First-principles data

tetragonal MgBa2Cl6 [I4/mmm, No. 139]
functional: r2SCAN+rVV10
formation enthalpy: -2.7 eV per atom

ScGa [Pm-3m]
functional: r²SCAN
formation enthalpy: -0.6 eV per atom

rhombohedral CsClF2 [R-3m, No. 166]
functional: HSE
formation enthalpy: -1.7 eV per atom

MgIn2Se4 [I-4]
functional: r2SCAN+rVV10
formation enthalpy: -0.9 eV per atom